Simulation summary

At the PBE0 level, a neutral Se vacancy in WMoSeTe3 (P3m1) (24-atom cell) (remark: doubtful: the run may have ended in a false, metastable or unconverged electronic or spin state) shows a calculated HOMO-LUMO energy gap ΔE_HL of 0.000 eV, a net spin magnetisation per cell of 0.500 μ_B and a largest single-site spin moment (m_max) of 0.195 μ_B. According to PBE, iron on the ruthenium site (Fe_Ru) in B20 RuSi (12.5% Fe substitution) has a calculated HOMO-LUMO energy gap ΔE_HL of 0.194 eV. At the r2SCAN level, trigonal Ga₃NP₂ (#156) shows a calculated HOMO-LUMO energy gap ΔE_HL of 0.000 eV. According to PBEsol+D3(BJ), In4SbAs3 (P-43m) has a calculated HOMO-LUMO energy gap ΔE_HL of 0.000 eV. According to PBE+D3(BJ), phosphorus on the selenium site (P_Se) (site 3 of 4) in trigonal ordered Hf₀.₇₅Zr₀.₂₅Se₂ (#164) (1 of 24 replaced) has a calculated HOMO-LUMO energy gap ΔE_HL of 0.000 eV. According to PBEsol, mercury on the indium site (Hg_In) in roquesite (CuInS₂) (1 of 8 replaced) has a calculated HOMO-LUMO energy gap ΔE_HL of 0.000 eV. According to PBE+D3, rhombohedral In₂Ga₂Se₃Te (#160) has a calculated HOMO-LUMO energy gap ΔE_HL of 0.000 eV. According to PBEsol, bismuth on the lead site (Bi_Pb) in trigonal PbSn₂SSe₂ (#156) (1 of 4 replaced) has a calculated HOMO-LUMO energy gap ΔE_HL of 0.000 eV. According to r2SCAN+D3(BJ), arsenic on the selenium site (As_Se) in trigonal HfZrS₂Se₂ (#164) (1 of 8 replaced) has a calculated HOMO-LUMO energy gap ΔE_HL of 0.000 eV. At the PBE level, neutral antisite gallium on the antimony sublattice (Ga_Sb) (next to 2 Ga and 2 In) in orthorhombic In₅Ga₂AlSb₈ (#38) (32-atom supercell) shows a calculated HOMO-LUMO energy gap ΔE_HL of 0.000 eV. At the PBE+D3(BJ) level, trigonal Hg₆Se₅Te (#156) shows a calculated HOMO-LUMO energy gap ΔE_HL of 0.000 eV. At the r2SCAN+D3(BJ) level, rhombohedral In₄P₂AsSb (#160) shows a calculated HOMO-LUMO energy gap ΔE_HL of 0.000 eV. At the PBEsol level, Ge7Si9 (P3m1) shows a calculated HOMO-LUMO energy gap ΔE_HL of 0.018 eV. At the LDA level, neutral antisite molybdenum on the selenium sublattice (Mo_Se) (site 3 of 3) in trigonal ordered MoS₁.₂₅Se₀.₇₅ (#156) (36-atom supercell) (remark: doubtful: the moment doesn't fit the electron count, so bands are partly filled on this k-mesh) shows a calculated HOMO-LUMO energy gap ΔE_HL of 0.000 eV. According to LDA, Sn substituting for As (site 3 of 6) in In5AlAs6 (Cm) (4.17% Sn) has a calculated HOMO-LUMO energy gap ΔE_HL of 0.000 eV. According to LDA, I substituting for Se (site 3 of 4) in Bi5SbSe4Te5 (P3m1) (25% I) has a calculated HOMO-LUMO energy gap ΔE_HL of 0.000 eV. At the LDA level, Ga substituting for Sn (4-fold site) in Sn2Si4C3Ge3 (P3m1) (1 in 6) shows a calculated HOMO-LUMO energy gap ΔE_HL of 0.000 eV. At the HSE06@PBE level, C substituting for N (next to 2 Ge and 1 Si) in Ge3Si3N8 (R3) (1 in 16) shows a calculated HOMO-LUMO energy gap ΔE_HL of 2.261 eV, a net spin magnetisation per cell of 1 μ_B and a largest single-site spin moment (m_max) of 0.234 μ_B. According to optB88-vdW, a neutral H interstitial in Al4N3P (P-43m) (64-atom cell) has a calculated HOMO-LUMO energy gap ΔE_HL of 0.000 eV. According to LDA, a neutral vacancy on the oxygen sublattice (V_O) (4-fold site) in hexagonal InAlO₃ (#194) (30-atom supercell) has a calculated HOMO-LUMO energy gap ΔE_HL of 0.766 eV. At the PBEsol level, a neutral vacancy on the silicon sublattice (V_Si) in tetragonal HfSiS (#129) (-1% biaxial strain in the (001) plane, 24-atom supercell) shows a calculated HOMO-LUMO energy gap ΔE_HL of 0.000 eV. At the r2SCAN+D4 level, rhombohedral Sb₂Te₃ (#166) shows a calculated HOMO-LUMO energy gap ΔE_HL of 0.000 eV. According to LDA, selenium on the sulfur site (Se_S) in rhombohedral MgSnSTe (#160) (1 of 13 replaced) has a calculated HOMO-LUMO energy gap ΔE_HL of 0.101 eV. At the WC level, a freestanding sheet of ZnGeCl₆ shows a calculated HOMO-LUMO energy gap ΔE_HL of 2.376 eV. At the revPBE level, carbon on the nitrogen site (C_N) (site 3 of 5) in monoclinic Ga₄Al₄N₅P₃ (#6) (10% C substitution) shows a calculated HOMO-LUMO energy gap ΔE_HL of 0.000 eV. According to PBE, triclinic ordered In₀.₇₅Ga₀.₂₅As (#1) has a calculated HOMO-LUMO energy gap ΔE_HL of 0.037 eV. At the PBE+D3 level, germanium on the arsenic site (Ge_As) (next to 3 Bi) in rhombohedral Bi₃As₅ (#160) (10% Ge substitution) shows a calculated HOMO-LUMO energy gap ΔE_HL of 0.000 eV. According to LDA, neutral interstitial selenium (Seᵢ) in monoclinic HfSn₂Se₆ (#12) (27-atom supercell) has a calculated HOMO-LUMO energy gap ΔE_HL of 0.141 eV. At the rev-vdW-DF2 level, iron on the hafnium site (Fe_Hf) in trigonal HfSnS₄ (#164) (1 of 4 replaced) shows a calculated HOMO-LUMO energy gap ΔE_HL of 0.000 eV. According to r2SCAN, nitrogen on the oxygen site (N_O) (site 2 of 8) in trigonal ordered Cd₀.₅Zn₀.₅O (#156) (4.17% N substitution) (remark: doubtful: the moment doesn't fit the electron count, so bands are partly filled on this k-mesh) has a calculated HOMO-LUMO energy gap ΔE_HL of 0.000 eV. According to r2SCAN, lanthanum on the cerium site (La_Ce) in trigonal Ce₂ZrS₆ (#164) (1 of 8 replaced) has a calculated HOMO-LUMO energy gap ΔE_HL of 0.000 eV. According to LDA, N substituting for S in MoSSe (P-6m2) (25% N) has a calculated HOMO-LUMO energy gap ΔE_HL of 0.000 eV.